## cubic ZrSiO4 (F-43m), neutral Vac_Si defect, 24-atom supercell
PBE results
total magnetic moment per cell: 2 μ_B
largest local spin magnetic moment μ_spin: 0.418 μ_B

## orthorhombic Na2Mg2SbAs (Pmma), Te_Sb defect, 1 out of 4
HSE06+D3(BJ) results
remark: doubtful
total magnetic moment per cell: 0.001 μ_B
largest local spin magnetic moment μ_spin: 0.000 μ_B

## AlN (Fm-3m), Pb substituting for Al, 1 in 27
optB88-vdW results
total magnetic moment per cell: 0.926 μ_B
largest local spin magnetic moment μ_spin: 0.254 μ_B

## monoclinic SrTiGeO5 (P21/c), neutral Vac_Sr defect, 32-atom supercell
PBEsol results
remark: doubtful
total magnetic moment per cell: 0.000 μ_B
largest local spin magnetic moment μ_spin: 0.499 μ_B

## rhombohedral NiFeSb (R3m), Ag_Ni defect, 1 out of 8
r²SCAN+rVV10 results
remark: doubtful
total magnetic moment per cell: 0.111 μ_B
largest local spin magnetic moment μ_spin: 3.297 μ_B

## trigonal In2Ga3AlSb6 (P3m1), neutral Vac_In defect (site 1 of 2), 36-atom supercell
r²SCAN results
remark: doubtful: the moment doesn't fit the electron count, so bands are partly filled on this k-mesh
total magnetic moment per cell: 0.778 μ_B
largest local spin magnetic moment μ_spin: 0.107 μ_B

## rhombohedral Sn3Ge3N8 (R-3m), neutral Vac_Ge defect (6-fold site), 28-atom supercell
mBJ results
total magnetic moment per cell: 4 μ_B
largest local spin magnetic moment μ_spin: 0.486 μ_B

## HfZrSi2O8 (I-4m2), Bi substituting for Si (site 1 of 2), 1 in 6
PBE results
total magnetic moment per cell: 1 μ_B
largest local spin magnetic moment μ_spin: 0.271 μ_B

## trigonal K2TiF6 (P-3m1), neutral F_i defect, 27-atom supercell
PBE results
total magnetic moment per cell: 1 μ_B
largest local spin magnetic moment μ_spin: 0.376 μ_B

## orthorhombic CsNbWO6 (Imma), neutral Vac_W defect, 36-atom supercell
PBEsol results
total magnetic moment per cell: 6 μ_B
largest local spin magnetic moment μ_spin: 0.623 μ_B

## monoclinic CdSbS2Br (C2/m), neutral Vac_Sb defect, 30-atom supercell
LDA results
remark: doubtful: the moment doesn't fit the electron count, so bands are partly filled on this k-mesh
total magnetic moment per cell: 0.646 μ_B
largest local spin magnetic moment μ_spin: 0.064 μ_B

## monoclinic GaAlB4N6 (Cm), neutral Vac_N defect (site 4 of 6), 36-atom supercell
PBE results
remark: doubtful: the moment doesn't fit the electron count, so bands are partly filled on this k-mesh
total magnetic moment per cell: 0.628 μ_B
largest local spin magnetic moment μ_spin: 0.066 μ_B